DFT results

GW (G₀W₀@r2SCAN) run on rhombohedral Mg₂TeI₂ (space group R3̄m, No. 166), start: r²SCAN finished: calculated band gap = 3.12 eV